Computed values

r²SCAN gives Mg2Ni21P6 (space group #225) a calculated band-gap energy of 0.0 eV.